Calculated properties

[r²SCAN+rVV10] HfLiNaTe3 [P21/m]: mean atomic volume = 28.0 A^3/atom
[r2SCAN] Ni15Fe4Si [P4/mmm]: mean atomic volume = 10.8 A^3/atom
[r2SCAN] Na2Rh2ZrO6 [C2/m]: mean atomic volume = 12.2 A^3/atom
[r²SCAN+rVV10] C11H8BrN3O3 [P21]: mean atomic volume = 10.7 A^3/atom
[r2SCAN] Ta4Pt5Ge5 [I-4]: mean atomic volume = 19.3 A^3/atom
[r²SCAN+rVV10] C9H21CuIN3 [P-1]: mean atomic volume = 9.1 A^3/atom
[r2SCAN] Sr2SeF2 [I4/mmm]: mean atomic volume = 20.6 A^3/atom
[r²SCAN+rVV10] HS2IO8 [P21/c]: mean atomic volume = 13.6 A^3/atom